According to r²SCAN, Mg2Cu4Al3 (Cmce) has a mean Bader effective charge Q_B of Mg of 1.58 e, a mean Bader effective charge Q_B of Cu of -1.64 e and a mean Bader effective charge Q_B of Al of 1.14 e. At the r²SCAN+rVV10 level, C2H8NCl (P21/m) shows a calculated band-gap energy of 6.2 eV. At the r²SCAN level, VW2Cr (P4/mmm) shows a volume of 14 Å^3/atom. According to r²SCAN, Sc5Mg2Ir2In (P4/mbm) has a per-atom electron population of the occupied In(5p) states of 2.8 and a band center ε_5p − E_F of occupied In states of -1.95 eV. At the HSE level, ErAsTe (Pnma) (remark: 4f levels left out) shows a calculated smallest direct gap of 0.59 eV, a calculated band gap including spin-orbit coupling of 0.50 eV and a calculated min. direct gap (incl. SOC) of 0.54 eV. According to r²SCAN, ordered SrPt2Sn1.5Si0.5 (P-4m2) has a calculated band gap including spin-orbit coupling of 0.00 eV. According to HSE, OsOCl4 (P21/c) has a calculated smallest direct gap of 2.39 eV, a calculated band gap including spin-orbit coupling of 2.29 eV and a calculated min. direct gap (incl. SOC) of 2.31 eV. At the r²SCAN level, La3Ag3Zn8 (Immm) shows a formation energy per atom of -0.3 eV atom⁻¹. According to r²SCAN, Sc8Sn (I4/mmm) has a volume of 24 Å^3/atom. At the r²SCAN level, Ni3PdZn4 (R-3m) shows a normalized volume derivative of the magnetic moment, (V/M)(dM/dV) of 14.1 and an incompressibility K of 163 GPa. According to r²SCAN, 193Ir Mössbauer spectroscopy of IrNb3(PO4)6 (R3) has an Ir isomer shift relative to Ir metal of -2.70 mm/s. At the HSE level, RhPdP (Pnma) shows a calculated band-gap energy of 0.0 eV. At the r²SCAN+rVV10 shifted to the HSE06 gap level, CsNb6I11 (P6322) shows an ordinary refractive index at 589 nm of 2.58 and an index of refraction for c-polarized light (589 nm) of 2.73. At the r²SCAN shifted to the HSE06 gap level, KPH4 (Cmcm) shows a direct absorption edge (α = 1 μm⁻¹) of 3.45 eV, a calculated onset–gap separation (E_onset − E_gap) of 0.31 eV, a direct absorption edge (α = 10 μm⁻¹) of 4.56 eV, a 589 nm absorption coefficient due to k-conserving transitions of 0.00 per μm and a η_max of an ideal 0.5 μm thick solar cell (direct transitions only) of 1.3 %. According to r²SCAN, AgGa4Al7 (P-3m1) has a density of electronic states at ε_F of 0.37 per eV per atom. At the HSE level, PrMoO4 (C2/c) (remark: 4f moments left out) shows a magnitude of the largest Mo magnetic moment within atomic spheres of 0.47 μ_B. According to r²SCAN, MgTi2Al2 (P4/mbm) has a Mg-site V_zz of 0.24 ×10²¹ V/m², an EFG asymmetry (Mg) of 0.00, an absolute value of eQV_zz/h at the magnesium nucleus of 1.17 MHz, a highest Mg NQR frequency of 0.351 MHz, a Ti-site V_zz of -6.54 ×10²¹ V/m² and an EFG asymmetry (Ti) of 0.66. At the r²SCAN level, Y3Ir2Si4 (C2/m) shows a per-atom electron population of the occupied Y(4d) states of 2.0, a band center ε_4d − E_F of occupied Y states of -2.67 eV, a per-atom electron population of the occupied Ir(5d) states of 8.2, a band center ε_5d − E_F of occupied Ir states of -3.02 eV, a per-atom electron population of the occupied Si(3p) states of 3.0 and a band center ε_3p − E_F of occupied Si states of -3.46 eV. According to r²SCAN+U, Tl3NpBr6 (P21/c) has a Np–Br nearest-neighbor distance of 2.91 angstrom and a Tl–Br nearest-neighbor distance of 3.27 angstrom. According to r²SCAN, RuRh2Al3 (P4/mmm) has a lightness (L*) of 73, an a* value of 0.00, a CIELAB b* (+ yellow, − blue) of 2 and a CIE 1976 a,b chroma of 2. According to r²SCAN, LuNpO4 (R-3m) has an effective density of states in the valence band at room temperature of 4e+19 cm⁻³, a ΔE to next VB (same spin) of 0.55 eV and a separation of the valence-band edges of the two spin channels of 1.81 eV. At the HSE level, Gd3SbO3 (C2/m) shows a calculated band-gap energy of 1.1 eV. At the r²SCAN level, Sr2Fe2Ge2C (C2/m) shows a resistivity–mean free path product along the worst axis of 61.2 ×10⁻¹⁶ Ω m². At the r²SCAN+rVV10 level, C13H8BrI2NO (P-1) shows a H–O nearest-neighbor distance of 1.03 angstrom, a C–H nearest-neighbor distance of 1.08 angstrom, a C–N nearest-neighbor distance of 1.29 angstrom, a C–O nearest-neighbor distance of 1.33 angstrom, a closest C–C contact distance of 1.38 angstrom and a C–Br nearest-neighbor distance of 1.90 angstrom.